According to r2SCAN+rVV10 on r2SCAN geometries, an extra Zn atom in amorphous MgSiO3 (charge 0, mean over cells' lowest sites) (remark: not checked against measurements; a learned potential made the glass) has an insertion energy relative to bulk Zn of 1.11 eV and a solution energy (atomic Zn reference) of -0.58 eV. At the r2SCAN+rVV10 level, one N2 molecule in amorphous CaMgSi2O6 (at one cell's lowest site, centred 2.45 Å from the nearest atom of the undisturbed glass, closest contact N to O 2.63 Å) (remark: not checked against measurements; a learned potential made the glass) shows a solution energy (relative to the free gas, negative if bound) of 0.13 eV and an E_sol(with ZPE) − E_sol(without ZPE) of 0.05 eV. According to RPBE on r2SCAN geometries, an Os substitutional on Ta in TaSi2 (P6222) (chemical potentials bounded by the elemental phases or spontaneous vacancy formation, competing compounds not considered) (remark: not checked against measurements) has a dissolution energy of Os from bulk Os (Ta-rich) of 1.23 eV and a dissolution energy of Os from bulk Os (Si-rich) of -0.10 eV. At the r²SCAN level, Mg on Nb's site in NbAl3 (I4/mmm) (remark: not checked against measurements) shows a heat of solution of magnesium (references: bulk Mg and bulk Nb) of 2.88 eV. According to RPBE on rescaled r2SCAN geometries, S trapped at a vacancy of Si in Mo3Si (Pm-3n) (S next to 12 Mo, including the vacancy's formation, S taken from S2 gas, removed Si referred to the pure element) (remark: not checked against measurements) has a dissolution energy neglecting zero-point vibrations of 2.16 eV and an E_sol incl. r2SCAN ZPE of 2.17 eV. According to r2SCAN+rVV10, one Kr atom in amorphous Zr2Al2O7 network (lowest-energy site in one cell, centered 1.96 Å from the nearest atom of the pristine glass, shortest contact Kr–O 2.68 Å) (remark: not checked against measurements; a learned potential made the glass; bonds of the glass change) has a solution energy (relative to the free gas, negative if bound) of 1.81 eV and an E_sol(with ZPE) − E_sol(without ZPE) of 0.03 eV. According to r²SCAN, Os on Ir's site in IrSi (Pnma) (rich limits set by the pure elements or spontaneous vacancies, ignoring other compounds) (remark: not checked against measurements) has a dissolution energy of Os from bulk Os (Ir-rich) of 0.95 eV and a dissolution energy of Os from bulk Os (Si-rich) of -0.51 eV. According to r²SCAN, a Nb substitutional on Ta in Ta4N5 (I4/m) (chemical potentials bounded by the elemental phases or spontaneous vacancy formation, competing compounds not considered) (remark: not checked against measurements) has a dissolution energy of Nb from bulk Nb (Ta-rich) of -0.04 eV and a dissolution energy of Nb from bulk Nb (N-rich) of -2.00 eV. According to PBEsol on r2SCAN geometries, a Ge substitutional on Si in TiSi2 (Cmcm) (most stable of the symmetry-inequivalent sites) (remark: not checked against measurements) has a heat of solution of germanium (references: bulk Ge and bulk Si) of 0.33 eV. At the PBEsol on r2SCAN geometries level, interstitial Cr in VN (P-6m2) (remark: not checked against measurements) shows a heat of solution of Cr from bulk chromium of 8.79 eV. At the RPBE on r2SCAN geometries level, a Sb substitutional on Ta in Ta2N (P-31m) (chemical potentials bounded by the elemental phases or spontaneous vacancy formation, competing compounds not considered) (remark: not checked against measurements) shows a dissolution energy of Sb from bulk Sb (Ta-rich) of 4.25 eV and a dissolution energy of Sb from bulk Sb (N-rich) of 3.07 eV. At the r²SCAN level, the P–vacancy complex in Al (Fm-3m) (vacancy creation plus P insertion beside 12 Al, PH3 dissociating to supply P and give off H2) (remark: not checked against measurements) shows a dissolution energy neglecting zero-point vibrations of 0.71 eV and an E_sol (with ZPE) of 0.48 eV. At the PBEsol on r2SCAN geometries level, interstitial Pt in RuSi (Pm-3m) (remark: not checked against measurements; it pushes an atom of Si off its site) shows a heat of solution of Pt from bulk platinum of 7.75 eV. According to r2SCAN+rVV10 on rescaled r2SCAN geometries, C trapped at a vacancy of Al in Ru2Al3 (I4/mmm) (the lowest of the inequivalent Al sites, C next to 4 Ru and 1 Al, including the vacancy's formation, C taken from diamond, removed Al referred to the pure element) (remark: not checked against measurements) has a dissolution energy neglecting zero-point vibrations of 2.79 eV. At the optB86b-vdW on r2SCAN geometries level, a Fe substitutional on C in Ta2C (P-3m1) (remark: not checked against measurements) shows a dissolution energy of Fe with bulk Fe and diamond as reference states of 6.26 eV. According to PBEsol on r2SCAN geometries, a vanadium substitutional on Ir in IrO2 (P42/mnm) (chemical potentials bounded by the elemental phases or spontaneous vacancy formation, competing compounds not considered) (remark: not checked against measurements) has a dissolution energy of V from bulk V (Ir-rich) of -4.49 eV and a dissolution energy of V from bulk V (O-rich) of -7.14 eV. According to RPBE on rescaled r2SCAN geometries, the V_Rh–C complex in RhSi (Pnma) (C surrounded by 4 Si and 1 Rh, Si shifted off lattice sites, counting vacancy formation, C delivered from CH4 with H2 evolved, removed Rh relative to pure Rh) (remark: not checked against measurements) has a dissolution energy neglecting zero-point vibrations of 5.60 eV and an E_sol incl. r2SCAN ZPE of 5.07 eV. According to r2SCAN+rVV10, one H2O molecule in amorphous LaAlO3 network (lowest-energy site in one cell, centered 2.26 Å from the nearest atom of the pristine glass, shortest contact H–O 1.44 Å) (remark: not checked against measurements; a learned potential made the glass; for the intact gas, which may also react with the glass; a lower site may be missing) has a solution energy (relative to the free gas, negative if bound) of -0.69 eV and an E_sol(with ZPE) − E_sol(without ZPE) of 0.12 eV. At the PBE0-D3(BJ) on r2SCAN+rVV10 geometries level, one Ar atom in amorphous ZrSiO4 (at one cell's lowest site, centred 2.42 Å from the nearest atom of the undisturbed glass, closest contact Ar to O 2.65 Å) (remark: not checked against measurements; a learned potential made the glass) shows a solution energy (relative to the free gas, negative if bound) of 0.47 eV. According to RPBE on r2SCAN geometries, interstitial Ta in V2N (P-31m) (remark: not checked against measurements; it pushes an atom of V off its site) has a heat of solution of Ta from bulk tantalum of 5.54 eV. According to RPBE on r2SCAN geometries, a Cr substitutional on Ni in Ni2Al3 (P-3m1) (remark: not checked against measurements) has a heat of solution of chromium (references: bulk Cr and bulk Ni) of 2.32 eV. At the r²SCAN level, the V_W–B complex in WC (P-6m2) (B adjacent to 2 C, counting the cost of creating the vacancy, α-rhombohedral boron as B source, pure W as sink for the removed atom) (remark: not checked against measurements) shows a dissolution energy neglecting zero-point vibrations of 5.40 eV. According to r2SCAN+rVV10 on r2SCAN geometries, an excess Ir atom dissolved in methylated organosilicate (SiCOH), one –CH3 per Si (q = 0, ensemble mean over amorphous models, lowest-energy site in each) (remark: not checked against measurements; the glass is a bond-switching model) has an insertion energy relative to bulk Ir of 4.05 eV and a solution energy (atomic Ir reference) of -3.52 eV. At the PBEsol on r2SCAN geometries level, interstitial Ir in amorphous MgSiO3 (-1 charge state, Fermi level at the middle of the gap, averaged over supercells using the most stable site in each) (remark: not checked against measurements; a learned potential made the glass) shows an insertion energy relative to bulk Ir of 4.60 eV and a solution energy (atomic Ir reference) of -3.77 eV. At the optB86b-vdW on r2SCAN geometries level, Pt on Ti's site in Ti3SiC2 (P63/mmc) (the lowest of the inequivalent sites) (remark: not checked against measurements) shows a heat of solution of platinum (references: bulk Pt and bulk Ti) of 2.73 eV. According to HSE06 on r2SCAN geometries, an extra Sr atom in hydrogenated amorphous silicon, with 10% H (charge 0, mean over cells' lowest sites) (remark: not checked against measurements; a learned potential made the glass; the glass settled further in some cells) has a solution energy (atomic Sr reference) of -3.21 eV. According to PBEsol on r2SCAN geometries, a Mn substitutional on Al in IrAl (Pm-3m) (remark: not checked against measurements) has a heat of solution of manganese (references: bulk Mn and bulk Al) of 1.32 eV. At the r2SCAN+rVV10 on r2SCAN geometries level, an extra Ti atom in porous organosilicate glass (SiCOH) with two methyl groups to three Si (q = 0, ensemble mean over amorphous models, lowest-energy site in each) (remark: not checked against measurements; the glass is a bond-switching model) shows an insertion energy relative to bulk Ti of 2.03 eV and a solution energy (atomic Ti reference) of -2.84 eV. According to HSE06 on r2SCAN geometries, interstitial Ni in amorphous La2Hf2O7 (+2 charge state, Fermi level at the middle of the gap, averaged over supercells using the most stable site in each) (remark: not checked against measurements; a learned potential made the glass) has a solution energy (atomic Ni reference) of -3.16 eV. According to PBEsol on r2SCAN geometries, a Cd substitutional on vanadium in V2AlC (P63/mmc) (remark: not checked against measurements) has a heat of solution of cadmium (references: bulk Cd and bulk V) of 3.95 eV. At the r2SCAN+rVV10 on r2SCAN geometries level, an Ir-atom interstitial in amorphous SiCN:H film material with hydrogen concentration of 21 at.% (+1 charge state, Fermi level at the middle of the gap, averaged over supercells using the most stable site in each) (remark: not checked against measurements; the glass is a bond-switching model; the guest binds to a flaw of the glass in some cells) shows an insertion energy relative to bulk Ir of -0.06 eV and a solution energy (atomic Ir reference) of -7.63 eV. According to RPBE on r2SCAN geometries, K on W's site in WSi2 (I4/mmm) (rich limits set by the pure elements or spontaneous vacancies, ignoring other compounds) (remark: not checked against measurements; may not be converged with the cell's size) has a dissolution energy of K from bulk K (W-rich) of 7.89 eV and a dissolution energy of K from bulk K (Si-rich) of 6.98 eV.